{"compound": "bare monoclinic HfO2(-111)", "system": "surface Hf atom (bonded to 6 O and H; 0.9 Å below the adsorbate-free surface's top heavy atom; one of 2 alike) beside intact adsorbed trisilylamine, coverage 0.76 per nm²", "method": "PBEsol ΔSCF on r2SCAN+rVV10 geometries", "remark": "its lab check passed, but had no case like this; at best metastable, as a reacted form is lower; less sure for a transition metal in a compound", "EB(Hf 4f7/2) − EB(substrate Hf 4f7/2) [eV]": 0.04}